Simulation summary

## porous low-k organosilicate glass (SiCOH) with two methyl groups per three Si atoms (simulated as Si27C18O45H54), reaction Si-CH3 + HF → Si-F + CH4 of one molecule with one Si-CH3 bond, at one 1.84 Å bond picked as typical, with the attacked Si bonded to 3 O and 1 C, and the leaving C to 3 H and 1 Si at angles of 110°, 111° and 112° to the bond
r2SCAN on r2SCAN+rVV10 geometries results
remark: the same calculation in r2SCAN+rVV10 missed its lab check on reaction energies; the glass is a bond-switching model
reaction energy (relative to the gas-phase molecule and pristine glass, by-product in the gas phase, negative if exothermic): -1.66 eV

## surface reaction Si(CH3)3(OH)_ads → Si(CH3)2(OH)_ads + CH3_ads over Mo(110)
rev-vdW-DF2 results
remark: not checked against measurements
surface reaction energy ΔE, each adsorbate in its own cell: -0.97 eV